Calculated properties

compound; system; functional; min. d(N–Rh), adsorbate N to surface Rh [Å]
EtNH2 adsorbed on bare Rh(111); molecular adsorption, coverage 1.01 nm⁻²; vdW-DF2; 2.24